| Crystal | Case | Theory | Remark | min. Ti-Si bond distance [angstrom] | Ti-Si bond length (max) [angstrom] | Ti(surface)-S(adsorbate) bond distance [angstrom] |
|---|---|---|---|---|---|---|
| bare C54-TiSi2(001) | surface Ti atom (bonded to 8 Si, and to S of the adsorbate; level with the adsorbate-free surface's top heavy atom) beside intact adsorbed EtSH, coverage 0.64 per nm² | r2SCAN+rVV10 | the thin slab distorts; the surface is metastable, as it has a lower form | 2.56 | 2.88 | 2.56 |